Simulation summary

PBE+D3 run on Cd₅STe₄ (space group Cm, No. 8), Bi atom occupying a Te lattice site (site 1 of 4), 1 in 12 (remark: doubtful: the moment doesn't fit the electron count, so bands are partly filled on this k-mesh) finished: net spin magnetic moment per cell = 0.555 Bohr magnetons, maximum atom-resolved spin moment = 0.096 Bohr magnetons
DFT (PBE) run on Sn2GeSi3N8 (space group Pm), neutral N vacancy (site 2 of 8), 28-atom cell, from the pure elements finished: energy of formation = 3.23 eV